Simulation summary

compound & space group & method & remark & formation energy per atom [eV per atom] \\
\hline
CuNi$_4$Hf & F$\bar{4}$3m, no. 216 & TM & - & -0.4 \\
ordered Sn$_{0.4}$Ge$_{0.3}$Si$_{0.3}$ & R3m, no. 160 & PBEsol+SOC & doubtful: it includes the strain energy of another functional's geometry & 0.1 \\
Sn$_3$NbTa$_2$Se$_6$ & P$\bar{6}$2m, no. 189 & r2SCAN meta-GGA & - & -0.7 \\
NiV$_5$ & P2/m, no. 10 & DFT (PBEsol) & doubtful: it relaxed to a cell whose proportions differ from the given one's by over 8% & -0.1 \\
ordered ZnSnS$_{0.5}$SeTe$_{0.5}$ & Pmm2, no. 25 & r²SCAN+SOC & - & -0.3 \\
AuTa & Pmmn, no. 59 & DFT (PBEsol) & - & -0.1 \\
ordered Sc$_2$Hf$_{0.5}$Zr$_{0.5}$Co$_3$ & I4/mmm, no. 139 & r²SCAN+rVV10 & - & -0.4 \\
Rh$_4$SiP & R$\bar{3}$m, no. 166 & r2SCAN meta-GGA & - & -0.8 \\
SnMgAsSb & R3m, no. 160 & DFT-LDA & - & -0.2 \\
In$_2$Sr$_2$Si$_2$PN$_5$ & P1, no. 1 & DFT (PBEsol) & - & -0.7 \\
ZrFe4Pd & F-43m & vdW-DF-cx & doubtful: it includes the strain energy of another functional's geometry & -0.2 \\
sodium bismuth fluoride & P4/mmm & DFT (PBEsol) & - & -2.6 \\